First-principles data

Calculations on a (010) slab of orthorhombic WP2 in No. 36 (22.2 Å film) with revPBE yield a density of electronic states g(E) within roughly 0.2 eV on either side of the Fermi level of 0.272 states/eV per atom.
Calculations on cubic ordered Mg0.75Zn0.25O in No. 221 with DFT-PBEsol yield a ΔE_f of -2.42 eV per atom.